First-principles data

Formula  System  Theory  Result
second intermediate in the aqueous cleavage of the Si-Si bond of SiH2F-SiH3 (a cluster model of silicon) by water (helped by NH3)  3 further explicit waters, etchant at 1 mol/L, associative path; at this point: with the bond broken and a new group on the center  ωB97M-V/SMD//B3LYP-D4  IAO atomic charge at the Si centre 1.42 e; q_IAO(leaving Si) -0.19 e; bond order (Wiberg) of the new Si–O linkage 0.83
third transition state in the aqueous cleavage of the Si-Si bond of SiH(NH2)2-SiH3 (a cluster model of silicon-rich nitride) by F⁻  3 further explicit waters, etchant at 1 mol/L, associative path; at this point: H transfer  ωB97M-V/SMD//B3LYP-D4  IAO atomic charge at the Si centre 1.63 e; q_IAO(leaving Si) 0.04 e